Simulation summary

Task: estimate the transition-state theory on HSE06-D3(BJ)//r2SCAN+rVV10 (no better than guessing on published processes) result for the initial uptake of tricarbonyl(2,3-dimethylbutadiene)ruthenium with no inhibitor on Si(100)-(2×1), with one H on each dimer atom versus methylated amorphous SiO2 (a model of SiOCH), with 2.8 Si-CH3 and 1.4 OH per nm² (precursor at 10 Pa) (remark: r2SCAN+rVV10 missed its lab check on sticking probabilities; first steps on ideal surfaces, not a film's selectivity; one patch of a glass that a learned potential made; the slab may have a lower form; this approach missed its lab check on selectivity; uptake on SiOCH may be too low).
Answer: uptake-rate ratio of hydrogen-passivated silicon to SiOCH at 150 °C (log10 scale) -2.2